Simulation summary

| formula | symmetry | case | functional | density of states within about 0.2 eV of the Fermi level [states/eV per atom] |
|---|---|---|---|---|
| ordered Zr0.5Ti0.5N | C2/m, #12 | (010) slab, thickness t = 9.3 Å | DFT (PBEsol) | 0.341 |